compound  space group  system  method  remark  result
the reaction CH3NCC(CH2)O* → CH3NC* + CH2CO* on Ni-terminated δ-Ni2Si(100) (axes b < a < c)  -  -  RPBE//rev-vdW-DF2  not checked against measurements  reaction energy (each species adsorbed separately) -0.29 eV
the reaction Ru(C6H6)* → Ru* + C6H6* on Ru(0001)  -  -  rev-vdW-DF2  DFT didn't follow the whole path  Ru-C distance in the transition state (breaking bond) 2.63 Å; magnitude of the transition state's imaginary frequency (rigid slab) 57 cm-1; net Bader charge on the adsorbate in the transition state -0.46 e; zero-point correction to the forward barrier -0.08 eV
bare TiN(100)  -  reaction MoO2Cl2 → MoO2Cl2* (between the inhibitors) at a full inhibitor layer of acetylacetone (enol) (bound by Hacac → C5H7O2* + ½ H2; 3.4 per nm²), less one molecule per cell,, 1.78 nm² cell  rev-vdW-DF2//r2SCAN+rVV10  not checked against measurements; the adsorbed precursor is ionized, so this holds only at about one per cell; the top may be a constrained point on the way into the layer  activation barrier (from the adsorbed state) 0.24 eV
hydrogen interstitial (H_i) in amorphous Ga-Zn oxide with Ga:Zn = 5:1  -  174-atom cell, configuration 5  r2SCAN + transition-state theory  a learned potential made the glass; the activation energy is too high, to judge by measurements  activation energy of the defect's diffusivity (charge +1, 100 to 400 °C) 1.13 eV; log10 of the diffusivity's Arrhenius prefactor in cm²/s (charge +1, 100 to 400 °C) -2.2
GaN, layered hexagonal, buckling suppressed by constraint, Gd dopant on 4.17% of cation sites  -  zero stress, one Ga46Gd2N48 special quasirandom structure (SQS)  r2SCAN meta-GGA  not checked against measurements  energy relative to the wurtzite phase 464.6 meV per formula unit
clean Si(001)-2×1  -  band of the Si-Si stretch of Si bonded to two Cl and two Si (mixed with the symmetric Si-Cl stretch of Cl bonded to Si; the higher in wavenumber of 2 such; one mode per cell) at the reacting site after the step SiCl2(g) → SiCl2* (at the two atoms of one dimer (bare Si and bare Si)), 2.4 nm² cell  rev-vdW-DF2  the product may have lower forms  mean length of the stretching bonds 2.332 Å
alpha-cristobalite SiO2 (101) surface carrying 4.9 × 10¹⁴ single silanols/cm²  -  cell's unreacted O-H bonds (3, held in place) around the step O-H* + SiPh(OMe)3 → O-SiPh(OMe)2* + MeOH, cell covering 1.6 square nanometres  PBEsol Born charges  not checked against measurements; rough, from few k-points  summed infrared intensity of their stretches (before the step, field normal to the surface) 22 km/mol
In2S3/In2S3 bilayer with α-In2Se3-type layers, sixfold sides facing each other and stacking sequence AbBcA BaCcB  -  bottom-up stacking notation, uppercase anions, clamped-ion calculation with symmetric dual-gate doping and 300 K carriers  DFT-LDA  not checked against measurements  share of the carriers on layer 1 from the bottom with 3×10¹³ holes per cm² 0.51; share of the carriers on layer 2 from the bottom with 3×10¹³ holes per cm² 0.49; share of the carriers on layer 1 from the bottom with 1×10¹³ holes per cm² 0.51; share of the carriers on layer 2 from the bottom with 1×10¹³ holes per cm² 0.49; share of the carriers on layer 1 from the bottom with 0.3×10¹³ holes per cm² 0.51; share of the carriers on layer 2 from the bottom with 0.3×10¹³ holes per cm² 0.49
the gas-phase reaction Ti(N(CH3)2)3Cp → Ti(N(CH3)2)3 + Cp  -  -  a collision-limit estimate on ωB97M-V//PBE0-D3(BJ) with Lindemann falloff  not checked against measurements; unsure, as CCSD(T) disagrees  log10 of an upper bound on the rate constant in s⁻¹ (300 °C, in 100 Pa of N2) -8.6
Si2Cl6/hydroxylated bixbyite Y2O3(111), bridging OH density 3.1 nm⁻²  -  coverage 0.52 per nm², reacted: split into Si2Cl5 (on O and Y) and Cl (on Y), 1 Si-Cl bond opened  rev-vdW-DF2//r2SCAN+rVV10  not checked against measurements; other products may be lower  reactive adsorption energy from the gas (negative if exothermic) -4.60 eV
ZnO  -  Sn–S complex (SnZn–SO), charge +2, atom: S with 3 Zn at 2.28 to 2.29 Å and 1 Sn at 2.41 Å, part of the defect  r2SCAN ΔSCF  such values missed their lab check, which had only other elements  core-level S 2p binding-energy shift (relative to S on O's site at charge 0) 1.33 eV; initial-state part of the S 2p shift (relative to S on O's site at charge 0) 1.43 eV; final-state (screening) part of the S 2p shift (relative to S on O's site at charge 0) -0.10 eV
an isolated pair of neutral Cl and Ti atoms  -  lowest electronic state found, spin-unrestricted  scalar-relativistic CCSD(T)  unlike r2SCAN's  net number of unpaired spins (1 Å apart) 3; net number of unpaired spins (1.1 Å apart) 3; net number of unpaired spins (1.8 Å apart) 1; net number of unpaired spins (2 Å apart) 1
potassium–lutetium neutral-atom pair in isolation  -  spin-polarized (unrestricted), lowest state found  scalar-relativistic r2SCAN  -  net number of unpaired spins (3 Å apart) 2; net number of unpaired spins (3.25 Å apart) 2
hydroxylated MgO(111), with 13.1 bridging OH per nm²  -  band of the torsion of CH3 bonded to Si (mixed with the motion of the slab's own bonds; 2 modes per cell) at the reacting site after the step O-H* + SiMe3(NMe2) → O-SiMe3* + HNMe2, 0.9 nm² cell  rev-vdW-DF2  such values missed their lab check in r2SCAN+rVV10; the product may have lower forms; less sure, as it couples to atoms that were held  harmonic wavenumber (intensity-weighted mean) 302 cm-1
(001)-oriented polar orthorhombic ZrO2 (space group Pca2_1) between short-circuited (110)-oriented molybdenum electrodes  -  6 cation layers thick, bcc Mo strained to match the film, single domain with abrupt interfaces, polarization relative to cubic fluorite  RPBE on r2SCAN+rVV10 geometries  the same calculation in HSE06 missed its lab check; the film is so thin that its interfaces distort its middle  electron barrier (interface that the polarization points away from) 1.23 eV; electron barrier (interface that the polarization points toward) 1.14 eV; hole barrier (interface that the polarization points away from) 2.75 eV; hole barrier (interface that the polarization points toward) 2.85 eV
β-Ga2O3  C2/m, monoclinic  Fe-for-Ga substitution (FeGa), charge 0, spin 5/2, on the Ga site with 6 O at a mean 2.00 Å, about Cs symmetry, nucleus: O with 3 Ga at 1.86 to 2.07 Å and 1 Fe at 2.12 Å, 2.12 Å from the atom with the most spin, mean of 2 alike  DD-PBE0 on HSE06 geometries  -  isotropic ¹⁷O hyperfine coupling a -9.30 MHz; axial ¹⁷O hyperfine coupling b (A∥ = a + 2b) -2.60 MHz; quadrupole coupling eQVzz/h of ¹⁷O -2.61 MHz; net spin on the atom (in its Voronoi cell) 0.070 electrons
gas-phase reaction MoOF4 + cyclo[OSiH2OSiH2] → MoO(OSiH2OSiH2F)F3  -  second reactant: a molecular model of a siloxane ring of two Si; surface modeled: silica  ωB97M-V//ωB97X-D3(BJ)  -  Eckart tunneling factor at the highest transition state (100 °C) 1; Eckart tunneling factor at the highest transition state (200 °C) 1; Eckart tunneling factor at the highest transition state (300 °C) 1; Eckart tunneling factor at the highest transition state (400 °C) 1
low-density a-InGaZnO4 (ρ = 5.53 g/cm³)  -  In atom (neighbours O at 2.04, 2.07, 2.13 and 2.14 Å; nearest metal Ga at 3.05 Å; 2.18 Å from the defect) at an O vacancy (charge +2; the missing O was bonded to 1 In, 1 Ga and 1 Zn; nearest metals Ga at 1.8 Å, Zn at 1.8 Å, In at 2.2 Å, Zn at 2.8 Å and Zn at 3.3 Å)  r2SCAN meta-GGA  such values missed their lab check, which had only other elements; a learned potential made the glass  quadrupole coupling C_Q of ¹¹⁵In 332 MHz; field-gradient asymmetry η 0.56
NO adlayer on the Si-terminated NbSi2(10-12) surface  -  1.53 nm² of surface per periodic cell  rev-vdW-DF2  not checked against measurements; the surface itself rearranges; at best metastable in rev-vdW-DF2  mean adsorption energy per adsorbate (negative if bound) (0.7 per nm²) -2.81 eV; mean adsorption energy per adsorbate (negative if bound) (2.6 per nm²) -2.65 eV; mean adsorption energy per adsorbate (negative if bound) (7.2 per nm²) -2.42 eV; mean adsorption energy per adsorbate (negative if bound) (7.8 per nm²) -2.34 eV; mean adsorption energy per adsorbate (negative if bound) (9.8 per nm²) -2.15 eV; mean adsorption energy per adsorbate (negative if bound) (10.4 per nm²) -1.99 eV
MgSiO3 in the amorphous state  -  one H2 molecule, at one cell's bottleneck, in a ring of 2 Mg, 2 Si and 4 O atoms, centred 1.8 Å from the nearest atom of the undisturbed glass, closest contact H to Mg 1.86 Å, at the transition state  r2SCAN+rVV10  a learned potential made the glass; a lower path may be missing  harmonic wavenumber of the guest with the glass held still (highest mode) 4370 cm-1; harmonic wavenumber of the guest with the glass held still (2nd highest mode) 1190 cm-1; harmonic wavenumber of the guest with the glass held still (3rd highest mode) 1040 cm-1; harmonic wavenumber of the guest with the glass held still (4th highest mode) 810 cm-1; harmonic wavenumber of the guest with the glass held still (5th highest mode) 420 cm-1
sulfur–indium neutral-atom pair in isolation  -  classical trajectories on the repulsive branch of the lowest potential curve found, at the stated c.m. energy  scalar-relativistic r2SCAN  not checked against measurements; the basis may hold a barely bound electron too tightly  momentum-transfer cross section (at 3000 eV) 0.623 Å²
gaseous ZnCl(dmp)⁻  -  doublet, anion of: chloro(3-dimethylaminopropyl)zinc  ωB97X-D3(BJ)  the ion is at best metastable  Zn-Cl distance 2.365 Å; Zn-C distance (center to ligand) 2.061 Å; Zn-N distance 2.375 Å; C-Zn-Cl angle 111 degrees; C-Zn-N angle 85 degrees; Cl-Zn-N angle 94 degrees
one W atom on free-standing graphene with a divacancy  -  -  r2SCAN+rVV10  this method missed its lab check  binding energy (at its deepest site, against the free atom, positive if bound) 8.51 eV; energy relative to the free atom (at the transition state for passing through) -7.01 eV; energy relative to bulk W (at its deepest site) -0.15 eV; energy relative to bulk W (at the transition state for passing through) 1.35 eV; energy relative to an adatom on the pristine sheet (at its deepest site) -7.92 eV; energy relative to an adatom on the pristine sheet (at the transition state for passing through) -6.41 eV
monoclinic HfO2  -  H–F complex (H_i–F_i), charge -1, spin 1/2, about C1 symmetry, nucleus: Hf with 7 O at 2.08 to 2.27 Å and 1 H at 2.42 Å, with the most spin  DD-PBE0 on HSE06 geometries  this charge is never the stable one  net spin on the atom (in its Voronoi cell) 0.322 electrons
Mo  Im-3m, cubic  surface step with line direction [-111] on the (211) plane, obtained from the unreconstructed stepped (523) surface with single-layer steps and 11.1 Å terraces  RPBE on rescaled PBEsol geometries  the same calculation in r2SCAN+rVV10 missed its lab check  step formation energy per period 174 meV; step formation energy per length 63.1 meV/Å
amorphous indium gallium zinc oxide with an atomic ratio of In:Ga:Zn = 2:1:2  -  O atom (neighbours Ga at 1.82 Å (which has 4 O), Zn at 2.01 Å (4 O), In at 2.08 Å (4 O); 2.77 Å from the defect) at an O vacancy (charge +2; the missing O was bonded to 1 Ga and 3 Zn; nearest metals Ga at 2.1 Å, Zn at 2.2 Å, Zn at 2.3 Å, Zn at 2.7 Å and Zn at 3.2 Å)  HSE06 on r2SCAN geometries  such values missed their lab check; a learned potential made the glass; includes a lasting rearrangement of the glass  quadrupole coupling C_Q of ¹⁷O 5.44 MHz; field-gradient asymmetry η 0.83
reaction Co(CO)3(NO)* → Co(CO)3* + NO* on Si-terminated CoSi2(111) precovered with 3.6 CO per nm²  -  1.12 nm² of surface per periodic cell  RPBE//rev-vdW-DF2  the path may rise further; only an estimate, as no saddle converged  energy of the transition state relative to the gas-phase reactant 1.64 eV
CH2NH(a) → CHNH(a) + H(a) on CoSi(100)-Co/Si  -  -  harmonic transition-state theory on r2SCAN+rVV10//rev-vdW-DF2  the same calculation in rev-vdW-DF2 missed its lab check on barriers; the slab's lower magnetic state isn't used  log10 of the forward rate constant in s⁻¹ (200 °C) 5.8; log10 of the forward rate constant in s⁻¹ (300 °C) 7.1; log10 of the forward rate constant in s⁻¹ (400 °C) 8.1; log10 of the backward rate constant in s⁻¹ (300 °C, per site at unit coverages) 10.8; log10 of the reaction probability per collision from the gas (300 °C) 0.0
the gas-phase protolysis SiH2I2 + HI → SiHI3 + H2  -  -  CCSD(T)//ωB97X-D3(BJ)  the same calculation in ωB97M-V missed its lab check on activation energies; its basis overbinds saddles with such heavy atoms, so the barrier is probably too low  activation enthalpy at 298 K (from separated reactants, singlet path) 162.4 kJ/mol
MgIn  P4/mmm  r2SCAN structure  r2SCAN meta-GGA  -  product ρλ of resistivity and mean free path (constant mean free path, along a) 7.77 ×10⁻¹⁶ Ω m²; product ρλ of resistivity and mean free path (constant mean free path, along c) 8.75 ×10⁻¹⁶ Ω m²; product ρλ of resistivity and mean free path (constant mean free path, from the conductivity's mean over directions) 8.07 ×10⁻¹⁶ Ω m²
phosphorus–scandium neutral-atom pair in isolation  -  head-on impact, CM-frame energies, lowest electronic state obtained  scalar-relativistic Hartree-Fock  not checked against measurements  distance of closest approach (at 1000 eV) 0.4448 Å; distance of closest approach (at 3000 eV) 0.2883 Å
4 ML MoSe2 with layer sequence (AbA)(BcB)(AbA)(BaB)  -  stacking sequence read from the bottom up, capital letters denote anions  rev-vdW-DF2  not checked against measurements  valence band maximum relative to the vacuum above -5.213 eV; conduction band minimum relative to the vacuum above -4.282 eV